DFT results

r2SCAN with HSE06 band edges run on ZnZrNb2O8 (space group P2, monoclinic), O monovacancy (V_O), at (0.28, 0.8, 0.81), Wyckoff 2e, for the growth condition that minimizes the defect's E_f (remark: further charges may be stable) finished: formation energy with Fermi level in mid gap = -0.68 eV
r2SCAN with HSE06 band edges run on KAg5S3 (space group P-62c, hexagonal), substitutional Mn impurity at the Ag site (Mn_Ag), 6h position, fractional coordinates 0.31, 0.0, 0.25, optimal growth conditions for forming this defect (remark: further charges may be stable) finished: formation energy with Fermi level in mid gap = 0.64 eV
r2SCAN with HSE06 band edges run on YOF (yttrium oxyfluoride) (space group P2_1/c, monoclinic), substitutional S impurity at the F site (S_F), at the chemical potential limit most favorable to the defect (remark: further charges may be stable) finished: formation energy with Fermi level in mid gap = 1.01 eV
r2SCAN+rVV10 with HSE06 band edges run on BiSb3Te6 (space group Cm, monoclinic), substitutional Mn impurity at the Sb site (Mn_Sb), 2a site (0.19, 0, 0.4), most favorable growth conditions for the defect (remark: further charges may be stable) finished: formation energy with Fermi level in mid gap = 0.21 eV
r2SCAN with HSE06 band edges run on KNb3O8 (potassium triniobate) (space group Cmcm, orthorhombic), O monovacancy (V_O), 8f site at (0, 0.3, 0.59), most favorable growth conditions for the defect (remark: further charges may be stable) finished: formation energy with Fermi level in mid gap = -0.87 eV
r2SCAN with HSE06 band edges run on Bi2SiO5 (space group Cmc21), As on Si's site, in the growth that favours it most finished: formation energy with Fermi level in mid gap = 0.45 eV
r2SCAN with HSE06 band edges run on Al5C3N (space group P6_3mc, hexagonal), antisite C on the N sublattice (C_N), at the chemical potential limit most favorable to the defect finished: formation energy with Fermi level in mid gap = 0.00 eV
r2SCAN with HSE06 band edges run on Ba2Ga6O11 (space group Pnnm, orthorhombic), substitutional Sn impurity at the Ga site (Sn_Ga), 2c site at fractional coordinates (0, 0.5, 0), growth optimized for forming this defect (remark: further charges may be stable) finished: formation energy with Fermi level in mid gap = -0.69 eV